DFT (PBEsol) predicts that BaHfAs2O8 (P-3m1) (on the lattice of BaHfP2O8) has a median optical transition energy E_med of 9.548 eV. HSE06+BSE gives Sr2TeSe2 (I4/mmm) a median optical transition energy E_med of 4.344 eV. DFT (r2SCAN) gives MgCu2GeSe4 (I-4) a median optical transition energy E_med of 3.564 eV. TASK predicts that LiICl2 (P63/mmc, #194) (at a pressure of 0.5 GPa) has a median optical transition energy E_med of 8.723 eV.